- zinc pyrovanadate (021) with an In4Sn3O12(100) overlayer: r2SCAN+rVV10 separation work 0.985 J/m², closest atomic contact across the interface 1.93 Å, interface dipole Δ -0.703 eV
- P4mm BaTiO3(100) on Pnma BiCuS2(001): r2SCAN+rVV10 with HSE06 band edges VBO (film relative to the substrate) 0.00677 eV, CBO (film relative to the substrate) 2.09 eV
- MoPt2-type Pt2V(110): r2SCAN E_vac − E_F 5.01 eV
- titanium carbide (100) deposited on zinc telluride (100): r2SCAN+rVV10 with HSE06 band edges (remark: this method failed a lab check: a barrier's change between two metals on one substrate) Φ_Bn 1.88 eV, Φ_Bp 0.154 eV